Simulation summary

| Formula | Space group | System | Method | Result |
|---|---|---|---|---|
| orthorhombic GaCr₃B₄ | Pmmm | - | PBE | electronic density of states near the Fermi level (within about 0.2 eV) 0.572 states/eV per atom |
| Cu | Fm-3m | - | r2SCAN | electronic density of states near the Fermi level (within about 0.2 eV) 0.284 states/eV per atom; ⟨vF⟩ 11.64 10⁵ m/s |
| cubic SnAuAgMg | F4̄3m | - | PBEsol | electronic density of states near the Fermi level (within about 0.2 eV) 0.304 states/eV per atom |
| Sn2S2SeTe | P3m1 | +0.75% biaxial strain in the (0001) plane | r²SCAN+D3(BJ) | electronic density of states near the Fermi level (within about 0.2 eV) 0.213 states/eV per atom |